Relaxed structures from a DFT study of Co at the coincidence interface of Mo(110) with Si-terminated 3C-SiC(111)

They can include metastable forms and reference structures, such as a clean host or a free molecule. Learned potentials proposed many of the starting structures, and made any amorphous part.

A slab (C40CoMo69Si40, net moment 4.6 μB), relaxed in r2SCAN with the first 32 atoms held:
150
Lattice="-2.7286 7.7175 0 -10.9142 0 0 0 0 34.14" pbc="T T F"
Si -5.492 0.038 13.994
Si -0.035 0.038 13.994
Si -10.912 3.148 14.042
Si -5.455 3.148 14.042
Si -8.202 4.701 14.045
Si -2.745 4.701 14.045
Si -10.917 6.227 13.978
Si -5.46 6.227 13.978
Si -8.182 1.572 14.055
Si -2.725 1.572 14.055
C -7.278 0.025 14.513
C -1.821 0.025 14.513
C -10.006 4.699 14.537
C -4.549 4.699 14.537
C -12.711 6.24 14.628
C -7.254 6.24 14.628
C -7.26 3.145 14.731
C -1.803 3.145 14.731
C -10.028 1.592 14.758
C -4.571 1.592 14.758
Mo -12.339 5.031 16.548
Mo -6.882 5.031 16.548
Mo -11.343 2.441 16.65
Mo -8.581 2.448 16.601
Mo -5.886 2.441 16.65
Mo -3.124 2.448 16.601
Mo -13.046 7.61 16.584
Mo -10.358 7.602 16.65
Mo -7.589 7.61 16.584
Mo -4.901 7.602 16.65
Mo -9.587 5.02 16.657
Mo -4.13 5.02 16.657
Si -5.511 0.048 6.502
Si -0.053 0.048 6.502
Si -8.242 1.587 6.505
Si -2.785 1.587 6.505
Si -10.969 3.136 6.501
Si -5.512 3.136 6.501
Si -8.239 4.677 6.5
Si -2.781 4.677 6.5
Si -10.966 6.224 6.502
Si -5.509 6.224 6.502
C -7.318 0.047 7.099
C -1.861 0.047 7.099
C -10.051 1.594 7.099
C -4.594 1.594 7.099
C -7.324 3.131 7.096
C -1.866 3.131 7.096
C -10.049 4.68 7.095
C -4.592 4.68 7.095
C -12.775 6.221 7.095
C -7.318 6.221 7.094
Si -7.311 0.047 8.998
Si -1.854 0.047 8.999
Si -10.044 1.594 9.001
Si -4.587 1.594 9.001
Si -7.317 3.132 8.998
Si -1.86 3.132 8.998
Si -10.041 4.679 8.997
Si -4.584 4.679 8.997
Si -12.766 6.221 8.996
Si -7.309 6.221 8.996
C -9.122 0.054 9.605
C -3.665 0.054 9.605
C -6.401 1.59 9.619
C -0.944 1.59 9.62
C -9.128 3.137 9.62
C -3.671 3.137 9.62
C -11.852 4.671 9.606
C -6.395 4.671 9.606
C -9.117 6.221 9.611
C -3.66 6.221 9.612
Si -9.112 0.05 11.498
Si -3.654 0.05 11.498
Si -6.394 1.593 11.516
Si -0.937 1.593 11.516
Si -9.121 3.14 11.52
Si -3.663 3.14 11.52
Si -11.844 4.674 11.501
Si -6.387 4.675 11.5
Si -9.114 6.217 11.507
Si -3.657 6.217 11.507
C -10.913 0.052 12.111
C -5.456 0.052 12.111
C -8.213 1.604 12.144
C -2.756 1.604 12.143
C -10.936 3.124 12.139
C -5.479 3.124 12.139
C -8.185 4.675 12.132
C -2.728 4.674 12.132
C -10.933 6.219 12.082
C -5.477 6.219 12.082
Mo -9.497 1.162 18.833
Mo -6.761 1.18 18.795
Mo -4.041 1.161 18.834
Mo -1.303 1.177 18.793
Mo -10.443 3.727 18.786
Mo -7.707 3.746 18.822
Mo -4.988 3.729 18.782
Mo -2.249 3.746 18.822
Mo -11.347 6.299 18.823
Mo -8.592 6.313 18.837
Mo -5.892 6.301 18.828
Mo -3.132 6.313 18.838
Mo -11.333 2.455 21.032
Mo -8.605 2.451 21.034
Mo -5.867 2.451 21.044
Mo -3.149 2.453 21.012
Mo -6.785 5.021 21.026
Mo -13.15 7.596 21.025
Mo -7.704 7.601 21.042
Mo -12.237 5.021 21.054
Mo -9.513 5.037 21.052
Mo -4.055 5.029 21.05
Mo -10.423 7.587 21.059
Mo -4.968 7.593 21.06
Mo -1.333 1.166 23.244
Mo -5.88 6.317 23.248
Mo -6.789 1.149 23.271
Mo -4.047 1.146 23.288
Mo -9.515 1.168 23.269
Mo -7.696 3.738 23.266
Mo -4.965 3.733 23.25
Mo -2.23 3.75 23.265
Mo -10.421 3.754 23.271
Mo -11.331 6.322 23.283
Mo -8.605 6.3 23.286
Mo -3.159 6.32 23.279
Co -4.967 7.596 25.432
Mo -11.338 2.438 25.472
Mo -5.893 2.444 25.489
Mo -3.137 2.44 25.494
Mo -8.607 2.455 25.469
Mo -12.241 5.036 25.534
Mo -9.532 5.025 25.515
Mo -4.074 5.029 25.465
Mo -6.776 5.052 25.49
Mo -13.148 7.593 25.481
Mo -10.417 7.593 25.523
Mo -7.678 7.58 25.524
Mo -3.963 1.156 27.5
Mo -3.312 6.343 27.549
Mo -1.288 1.143 27.605
Mo -9.605 1.247 27.6
Mo -6.82 1.298 27.56
Mo -10.397 3.599 27.566
Mo -7.607 3.677 27.605
Mo -2.279 3.708 27.553
Mo -5.01 3.773 27.616
Mo -5.782 6.249 27.613

A slab (C40CoMo69Si40, net moment 11.2 μB), relaxed in r2SCAN with the first 32 atoms held:
150
Lattice="-2.7286 7.7175 0 -10.9142 0 0 0 0 34.14" pbc="T T F"
Si -5.492 0.038 13.994
Si -0.035 0.038 13.994
Si -10.912 3.148 14.042
Si -5.455 3.148 14.042
Si -8.202 4.701 14.045
Si -2.745 4.701 14.045
Si -10.917 6.227 13.978
Si -5.46 6.227 13.978
Si -8.182 1.572 14.055
Si -2.725 1.572 14.055
C -7.278 0.025 14.513
C -1.821 0.025 14.513
C -10.006 4.699 14.537
C -4.549 4.699 14.537
C -12.711 6.24 14.628
C -7.254 6.24 14.628
C -7.26 3.145 14.731
C -1.803 3.145 14.731
C -10.028 1.592 14.758
C -4.571 1.592 14.758
Mo -12.339 5.031 16.548
Mo -6.882 5.031 16.548
Mo -11.343 2.441 16.65
Mo -8.581 2.448 16.601
Mo -5.886 2.441 16.65
Mo -3.124 2.448 16.601
Mo -13.046 7.61 16.584
Mo -10.358 7.602 16.65
Mo -7.589 7.61 16.584
Mo -4.901 7.602 16.65
Mo -9.587 5.02 16.657
Mo -4.13 5.02 16.657
Si -5.509 0.048 6.498
Si -0.052 0.049 6.498
Si -8.241 1.59 6.499
Si -2.784 1.59 6.499
Si -10.969 3.135 6.498
Si -5.512 3.135 6.498
Si -8.238 4.678 6.498
Si -2.781 4.678 6.498
Si -10.965 6.221 6.496
Si -5.508 6.221 6.496
C -7.32 0.047 7.096
C -1.863 0.047 7.096
C -10.052 1.593 7.099
C -4.595 1.593 7.099
C -7.323 3.133 7.098
C -1.866 3.133 7.098
C -10.049 4.678 7.096
C -4.592 4.678 7.096
C -12.776 6.222 7.095
C -7.319 6.222 7.095
Si -7.312 0.047 8.998
Si -1.855 0.047 8.998
Si -10.045 1.594 9.001
Si -4.588 1.594 9.001
Si -7.317 3.133 8.999
Si -1.86 3.133 8.999
Si -10.041 4.678 8.998
Si -4.584 4.678 8.998
Si -12.767 6.221 8.997
Si -7.309 6.221 8.997
C -9.122 0.054 9.605
C -3.665 0.053 9.605
C -6.401 1.59 9.618
C -0.944 1.59 9.618
C -9.128 3.137 9.62
C -3.671 3.137 9.62
C -11.852 4.672 9.606
C -6.395 4.672 9.606
C -9.118 6.221 9.61
C -3.661 6.221 9.61
Si -9.112 0.05 11.498
Si -3.654 0.05 11.498
Si -6.395 1.593 11.516
Si -0.938 1.593 11.516
Si -9.121 3.14 11.52
Si -3.664 3.14 11.52
Si -11.844 4.675 11.501
Si -6.387 4.675 11.501
Si -9.115 6.217 11.507
Si -3.658 6.217 11.507
C -10.913 0.052 12.11
C -5.456 0.053 12.11
C -8.213 1.604 12.143
C -2.756 1.604 12.143
C -10.937 3.124 12.138
C -5.48 3.124 12.138
C -8.185 4.675 12.131
C -2.728 4.674 12.131
C -10.934 6.219 12.081
C -5.477 6.219 12.081
Mo -9.497 1.161 18.835
Mo -6.76 1.179 18.796
Mo -4.041 1.159 18.834
Mo -1.302 1.178 18.793
Mo -10.44 3.725 18.785
Mo -7.705 3.746 18.82
Mo -4.985 3.727 18.784
Mo -2.248 3.746 18.821
Mo -11.346 6.299 18.827
Mo -8.592 6.313 18.835
Mo -5.891 6.3 18.829
Mo -3.132 6.314 18.837
Mo -11.334 2.454 21.041
Mo -8.603 2.45 21.035
Mo -5.873 2.452 21.037
Mo -3.146 2.451 21.017
Mo -12.227 5.019 21.041
Mo -6.784 5.024 21.028
Mo -13.148 7.594 21.027
Mo -7.7 7.603 21.046
Mo -9.511 5.034 21.051
Mo -4.048 5.026 21.054
Mo -10.42 7.585 21.061
Mo -4.966 7.591 21.058
Mo -1.324 1.164 23.248
Mo -4.965 3.736 23.244
Mo -6.786 1.149 23.275
Mo -9.512 1.165 23.273
Mo -4.065 1.153 23.271
Mo -7.688 3.734 23.28
Mo -2.225 3.746 23.278
Mo -10.415 3.75 23.28
Mo -11.331 6.318 23.288
Mo -8.604 6.297 23.283
Mo -5.879 6.312 23.255
Mo -3.143 6.309 23.264
Mo -8.596 2.45 25.481
Mo -5.86 2.433 25.493
Mo -11.314 2.453 25.493
Mo -3.128 2.477 25.47
Mo -12.232 5.037 25.544
Mo -9.526 5.029 25.529
Mo -6.794 5.026 25.505
Mo -4.066 5.027 25.476
Mo -13.139 7.591 25.509
Mo -10.407 7.595 25.53
Mo -7.705 7.559 25.521
Mo -4.978 7.608 25.491
Co -3.97 1.176 27.444
Mo -6.753 1.297 27.548
Mo -2.326 3.663 27.549
Mo -1.3 1.12 27.637
Mo -9.617 1.239 27.615
Mo -10.39 3.584 27.584
Mo -7.607 3.648 27.594
Mo -4.991 3.763 27.62
Mo -5.721 6.288 27.641
Mo -3.291 6.33 27.64

A slab (C40CoMo69Si40, net moment 11.7 μB), relaxed in r2SCAN with the first 32 atoms held:
150
Lattice="-2.7286 7.7175 0 -10.9142 0 0 0 0 34.14" pbc="T T F"
Si -5.492 0.038 13.994
Si -0.035 0.038 13.994
Si -10.912 3.148 14.042
Si -5.455 3.148 14.042
Si -8.202 4.701 14.045
Si -2.745 4.701 14.045
Si -10.917 6.227 13.978
Si -5.46 6.227 13.978
Si -8.182 1.572 14.055
Si -2.725 1.572 14.055
C -7.278 0.025 14.513
C -1.821 0.025 14.513
C -10.006 4.699 14.537
C -4.549 4.699 14.537
C -12.711 6.24 14.628
C -7.254 6.24 14.628
C -7.26 3.145 14.731
C -1.803 3.145 14.731
C -10.028 1.592 14.758
C -4.571 1.592 14.758
Mo -12.339 5.031 16.548
Mo -6.882 5.031 16.548
Mo -11.343 2.441 16.65
Mo -8.581 2.448 16.601
Mo -5.886 2.441 16.65
Mo -3.124 2.448 16.601
Mo -13.046 7.61 16.584
Mo -10.358 7.602 16.65
Mo -7.589 7.61 16.584
Mo -4.901 7.602 16.65
Mo -9.587 5.02 16.657
Mo -4.13 5.02 16.657
Si -5.509 0.048 6.498
Si -0.052 0.048 6.498
Si -8.241 1.59 6.498
Si -2.784 1.59 6.498
Si -10.969 3.135 6.498
Si -5.512 3.135 6.498
Si -8.238 4.677 6.498
Si -2.781 4.677 6.498
Si -10.965 6.221 6.496
Si -5.508 6.221 6.496
C -7.32 0.047 7.096
C -1.863 0.047 7.096
C -10.052 1.593 7.099
C -4.595 1.593 7.099
C -7.323 3.133 7.098
C -1.866 3.133 7.098
C -10.049 4.678 7.096
C -4.592 4.678 7.096
C -12.776 6.222 7.095
C -7.319 6.222 7.095
Si -7.312 0.047 8.998
Si -1.855 0.047 8.998
Si -10.045 1.594 9.001
Si -4.588 1.594 9.001
Si -7.317 3.133 8.999
Si -1.86 3.133 9
Si -10.041 4.678 8.998
Si -4.584 4.678 8.998
Si -12.767 6.221 8.997
Si -7.31 6.221 8.997
C -9.122 0.053 9.605
C -3.665 0.053 9.605
C -6.402 1.59 9.618
C -0.944 1.59 9.618
C -9.128 3.137 9.62
C -3.671 3.137 9.62
C -11.853 4.672 9.606
C -6.395 4.672 9.606
C -9.118 6.221 9.61
C -3.661 6.221 9.61
Si -3.655 0.05 11.498
Si -9.112 0.05 11.498
Si -6.395 1.593 11.516
Si -0.938 1.593 11.516
Si -9.121 3.14 11.52
Si -3.664 3.14 11.52
Si -11.844 4.675 11.501
Si -6.387 4.675 11.501
Si -9.115 6.217 11.507
Si -3.658 6.217 11.507
C -10.914 0.053 12.11
C -5.456 0.052 12.11
C -8.213 1.604 12.143
C -2.756 1.604 12.143
C -10.937 3.124 12.138
C -5.48 3.124 12.138
C -8.185 4.675 12.131
C -2.728 4.674 12.131
C -10.934 6.219 12.081
C -5.477 6.219 12.081
Mo -9.497 1.16 18.834
Mo -6.762 1.177 18.796
Mo -4.042 1.159 18.835
Mo -1.303 1.176 18.794
Mo -10.44 3.724 18.786
Mo -7.706 3.746 18.822
Mo -4.986 3.725 18.781
Mo -2.248 3.744 18.821
Mo -11.348 6.297 18.823
Mo -8.592 6.312 18.838
Mo -5.894 6.3 18.824
Mo -3.131 6.311 18.839
Mo -11.335 2.449 21.038
Mo -8.604 2.449 21.037
Mo -5.872 2.452 21.04
Mo -3.147 2.452 21.017
Mo -12.229 5.015 21.045
Mo -6.778 5.019 21.031
Mo -4.051 5.033 21.046
Mo -13.146 7.595 21.031
Mo -7.702 7.601 21.04
Mo -9.514 5.034 21.053
Mo -10.422 7.587 21.064
Mo -4.967 7.59 21.058
Mo -6.79 1.142 23.277
Mo -9.518 1.162 23.275
Mo -4.063 1.152 23.272
Mo -1.326 1.166 23.253
Mo -10.418 3.744 23.284
Mo -7.697 3.736 23.268
Mo -4.962 3.735 23.255
Mo -2.226 3.744 23.273
Mo -11.333 6.317 23.287
Mo -8.602 6.301 23.281
Mo -5.886 6.317 23.257
Mo -3.137 6.301 23.259
Mo -8.573 2.44 25.488
Mo -3.138 2.437 25.52
Mo -11.32 2.455 25.499
Mo -5.869 2.476 25.452
Mo -9.522 5.022 25.512
Mo -6.815 5.042 25.501
Mo -4.059 5.029 25.481
Mo -13.133 7.594 25.517
Mo -10.417 7.563 25.512
Mo -4.96 7.586 25.487
Mo -12.255 5.026 25.555
Mo -7.725 7.617 25.555
Co -6.819 1.352 27.427
Mo -1.303 1.122 27.644
Mo -9.6 1.232 27.6
Mo -4.007 1.162 27.565
Mo -10.369 3.592 27.573
Mo -7.661 3.747 27.554
Mo -5.036 3.735 27.586
Mo -2.299 3.692 27.576
Mo -5.764 6.276 27.626
Mo -3.264 6.319 27.634

A slab (C40CoMo69Si40, net moment 11.9 μB), relaxed in r2SCAN with the first 32 atoms held:
150
Lattice="-2.7286 7.7175 0 -10.9142 0 0 0 0 34.14" pbc="T T F"
Si -5.492 0.038 13.994
Si -0.035 0.038 13.994
Si -10.912 3.148 14.042
Si -5.455 3.148 14.042
Si -8.202 4.701 14.045
Si -2.745 4.701 14.045
Si -10.917 6.227 13.978
Si -5.46 6.227 13.978
Si -8.182 1.572 14.055
Si -2.725 1.572 14.055
C -7.278 0.025 14.513
C -1.821 0.025 14.513
C -10.006 4.699 14.537
C -4.549 4.699 14.537
C -12.711 6.24 14.628
C -7.254 6.24 14.628
C -7.26 3.145 14.731
C -1.803 3.145 14.731
C -10.028 1.592 14.758
C -4.571 1.592 14.758
Mo -12.339 5.031 16.548
Mo -6.882 5.031 16.548
Mo -11.343 2.441 16.65
Mo -8.581 2.448 16.601
Mo -5.886 2.441 16.65
Mo -3.124 2.448 16.601
Mo -13.046 7.61 16.584
Mo -10.358 7.602 16.65
Mo -7.589 7.61 16.584
Mo -4.901 7.602 16.65
Mo -9.587 5.02 16.657
Mo -4.13 5.02 16.657
Si -5.509 0.048 6.498
Si -0.052 0.048 6.498
Si -8.241 1.59 6.499
Si -2.784 1.59 6.499
Si -10.969 3.135 6.498
Si -5.512 3.135 6.498
Si -8.238 4.678 6.498
Si -2.781 4.678 6.498
Si -10.965 6.221 6.496
Si -5.508 6.221 6.496
C -7.32 0.047 7.096
C -1.863 0.047 7.096
C -10.052 1.593 7.099
C -4.595 1.593 7.099
C -7.323 3.133 7.097
C -1.866 3.133 7.097
C -10.049 4.678 7.096
C -4.592 4.678 7.096
C -12.776 6.222 7.095
C -7.319 6.222 7.094
Si -7.312 0.047 8.997
Si -1.855 0.047 8.997
Si -10.045 1.594 9.001
Si -4.588 1.594 9.001
Si -7.317 3.133 8.999
Si -1.86 3.133 8.999
Si -10.041 4.678 8.998
Si -4.584 4.678 8.998
Si -12.767 6.221 8.997
Si -7.309 6.221 8.997
C -9.122 0.054 9.605
C -3.665 0.054 9.605
C -6.401 1.59 9.618
C -0.944 1.59 9.618
C -9.128 3.137 9.62
C -3.671 3.137 9.62
C -11.852 4.672 9.606
C -6.395 4.672 9.606
C -9.118 6.221 9.61
C -3.661 6.221 9.61
Si -3.654 0.05 11.498
Si -9.112 0.05 11.498
Si -6.395 1.593 11.515
Si -0.937 1.593 11.516
Si -9.121 3.14 11.52
Si -3.664 3.14 11.52
Si -11.844 4.675 11.501
Si -6.387 4.675 11.501
Si -9.115 6.217 11.507
Si -3.658 6.217 11.507
C -10.913 0.052 12.11
C -5.456 0.052 12.11
C -8.213 1.605 12.143
C -2.756 1.604 12.143
C -10.937 3.124 12.138
C -5.48 3.124 12.138
C -8.185 4.675 12.131
C -2.728 4.674 12.131
C -10.934 6.219 12.081
C -5.477 6.219 12.081
Mo -9.495 1.162 18.831
Mo -6.76 1.178 18.796
Mo -4.041 1.161 18.835
Mo -1.301 1.177 18.792
Mo -10.442 3.727 18.784
Mo -7.705 3.747 18.822
Mo -4.985 3.729 18.782
Mo -2.248 3.745 18.821
Mo -11.345 6.299 18.823
Mo -8.591 6.313 18.837
Mo -5.892 6.299 18.827
Mo -3.131 6.314 18.839
Mo -11.329 2.449 21.042
Mo -3.148 2.449 21.013
Mo -8.606 2.454 21.032
Mo -5.874 2.451 21.036
Mo -12.229 5.012 21.039
Mo -6.787 5.025 21.039
Mo -13.148 7.592 21.023
Mo -7.699 7.598 21.043
Mo -9.514 5.036 21.055
Mo -4.054 5.027 21.05
Mo -10.422 7.587 21.056
Mo -4.966 7.59 21.058
Mo -1.326 1.167 23.246
Mo -9.495 1.161 23.281
Mo -6.784 1.155 23.254
Mo -4.062 1.156 23.271
Mo -7.693 3.741 23.273
Mo -4.958 3.736 23.251
Mo -2.223 3.748 23.272
Mo -10.411 3.757 23.286
Mo -11.332 6.319 23.278
Mo -8.615 6.316 23.305
Mo -5.879 6.313 23.257
Mo -3.134 6.308 23.253
Co -10.399 7.59 25.424
Mo -8.596 2.432 25.461
Mo -5.896 2.423 25.468
Mo -11.312 2.453 25.482
Mo -3.135 2.454 25.506
Mo -9.519 5.036 25.533
Mo -6.799 5.022 25.513
Mo -4.06 5.018 25.47
Mo -12.22 5.052 25.534
Mo -13.127 7.588 25.478
Mo -7.697 7.578 25.542
Mo -4.952 7.588 25.475
Mo -9.541 1.201 27.536
Mo -6.772 1.275 27.51
Mo -10.369 3.579 27.545
Mo -1.292 1.112 27.606
Mo -4.003 1.189 27.567
Mo -7.551 3.64 27.633
Mo -2.276 3.709 27.558
Mo -5.003 3.757 27.631
Mo -5.768 6.285 27.614
Mo -3.251 6.313 27.603

A slab (C40CoMo70Si40, net moment 8.8 μB), relaxed in r2SCAN with the first 32 atoms held:
151
Lattice="-2.7286 7.7175 0 -10.9142 0 0 0 0 34.14" pbc="T T F"
Si -5.492 0.038 13.994
Si -0.035 0.038 13.994
Si -10.912 3.148 14.042
Si -5.455 3.148 14.042
Si -8.202 4.701 14.045
Si -2.745 4.701 14.045
Si -10.917 6.227 13.978
Si -5.46 6.227 13.978
Si -8.182 1.572 14.055
Si -2.725 1.572 14.055
C -7.278 0.025 14.513
C -1.821 0.025 14.513
C -10.006 4.699 14.537
C -4.549 4.699 14.537
C -12.711 6.24 14.628
C -7.254 6.24 14.628
C -7.26 3.145 14.731
C -1.803 3.145 14.731
C -10.028 1.592 14.758
C -4.571 1.592 14.758
Mo -12.339 5.031 16.548
Mo -6.882 5.031 16.548
Mo -11.343 2.441 16.65
Mo -8.581 2.448 16.601
Mo -5.886 2.441 16.65
Mo -3.124 2.448 16.601
Mo -13.046 7.61 16.584
Mo -10.358 7.602 16.65
Mo -7.589 7.61 16.584
Mo -4.901 7.602 16.65
Mo -9.587 5.02 16.657
Mo -4.13 5.02 16.657
Co -10.039 1.594 5.022
Si -5.515 0.048 6.507
Si -0.04 0.102 6.496
Si -8.271 1.589 6.469
Si -2.788 1.592 6.489
Si -10.958 3.086 6.494
Si -5.519 3.135 6.506
Si -8.242 4.668 6.491
Si -2.782 4.678 6.51
Si -10.966 6.23 6.494
Si -5.512 6.224 6.505
C -7.322 0.052 7.088
C -1.86 0.051 7.078
C -4.597 1.593 7.096
C -7.326 3.127 7.089
C -1.864 3.133 7.081
C -10.061 4.669 7.065
C -4.594 4.679 7.092
C -12.786 6.236 7.066
C -7.323 6.218 7.088
C -10.044 1.595 7.24
Si -7.315 0.049 8.992
Si -1.851 0.052 8.991
Si -4.589 1.594 8.999
Si -7.322 3.13 8.993
Si -1.856 3.131 8.993
Si -10.045 4.673 8.984
Si -4.585 4.678 8.998
Si -12.768 6.23 8.985
Si -7.312 6.219 8.993
Si -10.039 1.595 9.055
C -9.118 0.046 9.624
C -3.665 0.053 9.599
C -6.402 1.59 9.616
C -0.951 1.591 9.637
C -9.125 3.147 9.639
C -3.67 3.137 9.615
C -11.855 4.675 9.594
C -6.396 4.671 9.602
C -9.121 6.219 9.601
C -3.661 6.223 9.604
Si -9.108 0.044 11.505
Si -3.655 0.05 11.495
Si -6.396 1.593 11.514
Si -0.944 1.593 11.523
Si -9.118 3.146 11.527
Si -3.664 3.14 11.517
Si -11.844 4.675 11.495
Si -6.387 4.675 11.499
Si -9.115 6.215 11.502
Si -3.657 6.219 11.504
C -10.914 0.052 12.113
C -5.457 0.052 12.108
C -8.213 1.605 12.146
C -2.761 1.604 12.147
C -10.938 3.125 12.14
C -5.48 3.124 12.137
C -8.182 4.679 12.136
C -2.728 4.675 12.128
C -10.932 6.215 12.085
C -5.476 6.22 12.08
Mo -9.497 1.161 18.833
Mo -6.761 1.179 18.796
Mo -4.041 1.16 18.834
Mo -1.303 1.177 18.792
Mo -10.442 3.725 18.786
Mo -7.707 3.746 18.821
Mo -4.987 3.727 18.783
Mo -2.249 3.745 18.822
Mo -11.346 6.299 18.824
Mo -8.592 6.313 18.837
Mo -5.893 6.299 18.827
Mo -3.132 6.313 18.839
Mo -11.334 2.451 21.038
Mo -8.604 2.451 21.036
Mo -5.873 2.451 21.038
Mo -3.147 2.451 21.014
Mo -12.23 5.016 21.046
Mo -6.783 5.022 21.03
Mo -13.15 7.594 21.026
Mo -7.703 7.601 21.042
Mo -9.513 5.036 21.053
Mo -4.053 5.028 21.052
Mo -10.424 7.585 21.06
Mo -4.968 7.593 21.059
Mo -6.786 1.149 23.275
Mo -9.515 1.165 23.275
Mo -4.065 1.156 23.276
Mo -1.328 1.167 23.251
Mo -7.694 3.736 23.274
Mo -4.964 3.733 23.255
Mo -2.229 3.746 23.275
Mo -10.42 3.752 23.279
Mo -11.332 6.319 23.286
Mo -8.604 6.299 23.288
Mo -5.883 6.312 23.255
Mo -3.139 6.306 23.257
Mo -8.603 2.45 25.471
Mo -5.892 2.445 25.495
Mo -11.317 2.457 25.495
Mo -3.146 2.45 25.512
Mo -12.246 5.035 25.542
Mo -9.524 5.028 25.523
Mo -6.798 5.029 25.505
Mo -4.065 5.027 25.479
Mo -13.14 7.59 25.505
Mo -10.413 7.591 25.524
Mo -7.692 7.584 25.541
Mo -4.958 7.591 25.48
Mo -1.293 1.122 27.631
Mo -9.601 1.227 27.612
Mo -4.002 1.185 27.569
Mo -6.819 1.296 27.572
Mo -10.393 3.604 27.569
Mo -7.604 3.673 27.614
Mo -2.293 3.717 27.569
Mo -5.002 3.779 27.631
Mo -5.765 6.289 27.634
Mo -3.258 6.331 27.634
